DFT results

sX-LDA gives a (100)-oriented film of ordered Cd0.5Hg0.5S (parent-cubic {110} orientation, thickness of about 10 Å, with replacement of the outermost sulfur by tellurium) a calculated direct gap E_g,dir of 0.958 eV. HSE06 predicts that the (110) facet of SnSi2Ge3 (C2/m) (7.9 Å layer with hydrogen surface passivation) has a calculated direct gap E_g,dir of 1.801 eV. HSEsol+SOC predicts that the (001) surface of HgS (P42/mnm) (12.5 Å film) has a calculated direct gap E_g,dir of 1.225 eV. Experimentally, bulk HgS (P3121) has a band gap of 2.0 eV (red form). HSE06 predicts that a (001)-oriented film of CdNaRbO2 (~7 Å thick, indexed on the ordered crystal's axes, outermost Rb replaced by K) has a calculated direct gap E_g,dir of 2.661 eV.